Compound; Symmetry; Functional; ΔE_f [eV per atom]
La2AlSi2; Immm; r2SCAN meta-GGA; -0.7